Calculated properties

| crystal | space group | functional | result |
|---|---|---|---|
| Ni(VO)2(PO4)2 | P21/c, monoclinic | HSE06 hybrid DFT | computed direct band gap 3.40 eV |
| BaAuTeF | P4/nmm | r2SCAN+rVV10 | conduction-band effective mass 0.38 m_e |